Calculations on an O atom (bonded to 4 In; 2.75 Å from the defect) at an O vacancy holding two H (charge 0; as two H on metals; the missing O was bonded to 4 In; nearest metals In at 2.1 Å, In at 2.4 Å, In at 2.7 Å, In at 2.8 Å and In at 3.5 Å) in amorphous In2O3 with r2SCAN (remark: not checked against measurements; a learned potential made the glass; includes a lasting rearrangement of the glass; with the core hole its sign may differ) yield an initial-state chemical shift of the O 1s binding energy from its mean in the defect-free film of 0.13 eV and a change in the atom's initial-state O 1s binding energy on introducing the defect of -0.03 eV. Calculations on an O atom (bonded to 4 In; 2.95 Å from the defect) at interstitial H (charge -1; as H on metal; nearest metals In at 1.8 Å, In at 2.1 Å, In at 3.1 Å, In at 3.5 Å and In at 3.7 Å) in non-crystalline In-Ga oxide of metal composition In:Ga = 3:1 with r2SCAN (remark: not checked against measurements; a learned potential made the glass; usually not the lowest form at this charge; without the cell's charged background, about 0.2 eV higher per unit of positive charge; with the core hole its sign may differ) yield an initial-state chemical shift of the O 1s binding energy from its mean in the defect-free film of -0.29 eV and a change in the atom's initial-state O 1s binding energy on introducing the defect of -0.22 eV. Calculations on an O atom (bonded to 3 In and 1 Zn; to 3 In without the defect; 3.64 Å from the defect) at interstitial H (charge -1; as a hydroxyl; nearest metals In at 2.4 Å, In at 2.6 Å, In at 2.6 Å, In at 2.9 Å and In at 3.0 Å) in non-crystalline In-Zn oxide of metal composition In:Zn = 5:1 with r2SCAN (remark: not checked against measurements; a learned potential made the glass; it may ionize in a larger cell; metals trap two of the electrons, and in HSE06 such forms are almost never as stable as charge +1; includes a lasting rearrangement of the glass; without the cell's charged background, about 0.2 eV higher per unit of positive charge; with the core hole its sign may differ) yield an initial-state chemical shift of the O 1s binding energy from its mean in the defect-free film of -0.93 eV and a change in the atom's initial-state O 1s binding energy on introducing the defect of -0.66 eV. Calculations on an O atom (bonded to 1 Ga and 2 Zn; 2.37 Å from the defect) at interstitial H (charge +1; as a hydroxyl; nearest metals Zn at 2.5 Å, Zn at 2.7 Å, Zn at 2.8 Å, In at 2.9 Å and Ga at 3.6 Å) in amorphous mixed oxide of indium, gallium and zinc in the atomic proportions 4:2:3 with r2SCAN (remark: not checked against measurements; a learned potential made the glass; without the cell's charged background, about 0.2 eV higher per unit of positive charge; with the core hole its sign may differ) yield an initial-state chemical shift of the O 1s binding energy from its mean in the defect-free film of 0.11 eV and a change in the atom's initial-state O 1s binding energy on introducing the defect of 0.24 eV. Calculations on an O atom (bonded to 2 In, 1 Ga and 1 Zn; to 1 In, 1 Ga and 1 Zn without the defect; 4.00 Å from the defect) at interstitial H (charge -1; as a hydroxyl; nearest metals In at 2.6 Å, In at 2.7 Å, Zn at 2.8 Å, Ga at 2.8 Å and Zn at 3.2 Å) in amorphous In-Ga-Zn oxide (In:Ga:Zn = 2:1:1) with r2SCAN (remark: not checked against measurements; a learned potential made the glass; it may ionize in a larger cell; metals trap two of the electrons, and in HSE06 such forms are almost never as stable as charge +1; without the cell's charged background, about 0.2 eV higher per unit of positive charge; with the core hole its sign may differ) yield an initial-state chemical shift of the O 1s binding energy from its mean in the defect-free film of 0.77 eV and a change in the atom's initial-state O 1s binding energy on introducing the defect of 0.41 eV. With r2SCAN, we obtain for an O atom (bonded to 2 In and 2 Zn; 3.06 Å from the defect) at interstitial H (charge -1; as a hydroxyl; nearest metals Zn at 2.5 Å, In at 2.6 Å, In at 2.6 Å, Ga at 2.7 Å and Zn at 2.9 Å) in amorphous mixed oxide of indium, gallium and zinc in the atomic proportions 5:1:6 (remark: not checked against measurements; a learned potential made the glass; it may ionize in a larger cell; metals trap two of the electrons, and in HSE06 such forms are almost never as stable as charge +1; without the cell's charged background, about 0.2 eV higher per unit of positive charge; with the core hole its sign may differ) an initial-state chemical shift of the O 1s binding energy from its mean in the defect-free film of -0.07 eV and a change in the atom's initial-state O 1s binding energy on introducing the defect of 0.05 eV. With r2SCAN, we obtain for an O atom (bonded to 1 In, 1 Ga and 1 Zn; 2.85 Å from the defect) at an O vacancy (charge +2; the missing O was bonded to 1 In, 1 Ga and 2 Zn; nearest metals Ga at 1.9 Å, In at 2.1 Å, Zn at 2.5 Å, Zn at 2.5 Å and In at 3.7 Å) in amorphous phase of InGaZnO4 (3 K/ps quench) (remark: not checked against measurements; a learned potential made the glass; without the cell's charged background, about 0.2 eV higher per unit of positive charge; with the core hole its sign may differ) an initial-state chemical shift of the O 1s binding energy from its mean in the defect-free film of -0.04 eV and a change in the atom's initial-state O 1s binding energy on introducing the defect of 0.17 eV. With r2SCAN, we obtain for an O atom (bonded to 3 In and 1 Zn; 3.60 Å from the defect) at an O vacancy holding one H (charge -1; as H on metal; the missing O was bonded to 4 In; nearest metals In at 1.9 Å, In at 2.1 Å, In at 2.3 Å, In at 2.6 Å and Zn at 3.1 Å) in non-crystalline In-Zn oxide of metal composition In:Zn = 1:1 (remark: not checked against measurements; a learned potential made the glass; it may ionize in a larger cell; metals trap two of the electrons, and in HSE06 such forms are almost never as stable as charge +1; without the cell's charged background, about 0.2 eV higher per unit of positive charge; with the core hole its sign may differ) an initial-state chemical shift of the O 1s binding energy from its mean in the defect-free film of 0.12 eV and a change in the atom's initial-state O 1s binding energy on introducing the defect of -0.01 eV. Calculations on an O atom (bonded to 3 In; 3.95 Å from the defect) at interstitial H (charge -1; as a hydroxyl; nearest metals Zn at 2.3 Å, Ga at 2.4 Å, In at 2.6 Å, In at 2.6 Å and In at 2.9 Å) in amorphous mixed oxide of indium, gallium and zinc in the atomic proportions 10:1:1 with r2SCAN (remark: not checked against measurements; a learned potential made the glass; it may ionize in a larger cell; metals trap two of the electrons, and in HSE06 such forms are almost never as stable as charge +1; includes a lasting rearrangement of the glass; without the cell's charged background, about 0.2 eV higher per unit of positive charge; with the core hole its sign may differ) yield an initial-state chemical shift of the O 1s binding energy from its mean in the defect-free film of -0.07 eV and a change in the atom's initial-state O 1s binding energy on introducing the defect of -0.08 eV. Calculations on an O atom (bonded to 2 Ga and 1 Zn; to 1 In, 2 Ga and 1 Zn without the defect; 3.74 Å from the defect) at an O vacancy (charge +2; the missing O was bonded to 2 In and 1 Ga; nearest metals In at 2.1 Å, In at 2.2 Å, Ga at 2.2 Å, In at 3.2 Å and In at 3.9 Å) in amorphous mixed oxide of indium, gallium and zinc in the atomic proportions 4:1:1 with r2SCAN (remark: not checked against measurements; a learned potential made the glass; without the cell's charged background, about 0.2 eV higher per unit of positive charge; with the core hole its sign may differ) yield an initial-state chemical shift of the O 1s binding energy from its mean in the defect-free film of 0.12 eV and a change in the atom's initial-state O 1s binding energy on introducing the defect of 0.24 eV. Calculations on an O atom (bonded to 1 Ga and 2 Zn; 3.90 Å from the defect) at interstitial H (charge -1; as a hydroxyl; nearest metals Zn at 2.2 Å, In at 2.4 Å, In at 2.6 Å, In at 2.7 Å and Ga at 3.0 Å) in amorphous mixed oxide of indium, gallium and zinc in the atomic proportions 3:1:2 with r2SCAN (remark: not checked against measurements; a learned potential made the glass; metals trap two of the electrons, and in HSE06 such forms are almost never as stable as charge +1; without the cell's charged background, about 0.2 eV higher per unit of positive charge; with the core hole its sign may differ) yield an initial-state chemical shift of the O 1s binding energy from its mean in the defect-free film of 0.06 eV and a change in the atom's initial-state O 1s binding energy on introducing the defect of 0.09 eV. Calculations on an O atom (of a hydroxyl; neighbours Zn at 1.97 Å (which has 4 O), Zn at 2.17 Å (5 O), Zn at 2.37 Å (5 O); H at 0.985 Å; 0.98 Å from the defect) at interstitial H (charge -1; as a hydroxyl; nearest metals Zn at 2.3 Å, Zn at 2.4 Å, Zn at 2.5 Å, Zn at 2.7 Å and Zn at 2.9 Å) in non-crystalline In-Zn oxide of metal composition In:Zn = 1:3 with r2SCAN (remark: not checked against measurements; a learned potential made the glass; it may ionize in a larger cell; metals trap two of the electrons, and in HSE06 such forms are almost never as stable as charge +1; includes a lasting rearrangement of the glass; without the cell's charged background, about 0.2 eV higher per unit of positive charge; with the core hole its sign may differ) yield an initial-state chemical shift of the O 1s binding energy from its mean in the defect-free film of -0.35 eV and a change in the atom's initial-state O 1s binding energy on introducing the defect of -0.13 eV.